DFT results

Calculations on a pair made of substitutional selenium and nickel at an interstitial site in c-elemental silicon (total spin moment of 0 μB in the +2 charge state and 1 μB in the +1 charge state) with DFT-HSE06 (remark: other motions may carry the capture; such barriers missed their lab check, and real ones can be far lower) yield a Marcus barrier for valence-band hole capture by the +1 charge state of 0.82 eV.
Calculations on substitutional phosphorus on the nitrogen site in w-aluminium nitride (total spin moment of 1 μB in the +1 charge state and 0 μB in the 0 charge state) with HISS (remark: such barriers missed their lab check, and real ones can be far lower) yield a Marcus barrier for valence-band hole capture by the 0 charge state of 0.05 eV.